Simulation summary

ordered Hf0.5Zr0.5O2 (Pc), yttrium substituting for zirconium complexed with tungsten substituting for hafnium, polar orthorhombic phase, Hf and Zr in alternate (001) planes, charge -1, spin 1, about C1 symmetry, nucleus: Zr with 7 O at 2.04 to 2.25 Å, 3.44 Å from the atom with the most spin / DD-PBE0 on HSE06 geometries (remark: hardly checked against measurements for such a metal; the isotropic part lacks core polarization) / b(⁹¹Zr) (axial hf coupling, A∥ = a + 2b): -0.34 MHz
m-ZrO2, nitrogen substituting for oxygen complexed with fluorine substituting for oxygen, charge -1, spin 1/2, on the O site with 4 Zr at a mean 2.21 Å and the O site with 3 Zr at a mean 2.09 Å, about C1 symmetry, nucleus: Zr with 7 O at 2.05 to 2.30 Å, 3.3 Å from the atom with the most spin / DD-PBE0 on HSE06 geometries (remark: hardly checked against measurements for such a metal; the orbital term is left out, and may be large; the isotropic part lacks core polarization) / b(⁹¹Zr) (axial hf coupling, A∥ = a + 2b): -1.95 MHz